DFT results

DFT (r2SCAN) run on NbWNi6 (Pmm2) finished: shear modulus of elasticity = 96 GPa, E-modulus = 255 GPa
DFT (r2SCAN) run on Zr16BiAs15 (Im-3m, #229) finished: volume = 20.7 A^3/atom
derived from HSE06, and from the study of doping limits (r2SCAN, against HSE06's band edges) run on MgTe (Fm-3m) finished: doping-limit window width = 2.05 eV
r2SCAN+rVV10 run on zinc blende aluminum phosphide, no spin finished: mass per unit volume = 2.35 g/cm^3, cohesive energy Ec = 4.37 eV/atom; vs experiment: AlP (F-43m): density = 2.42 g/cm³; AlP (zincblende, F-43m): cohesive energy = 198 kcal/mol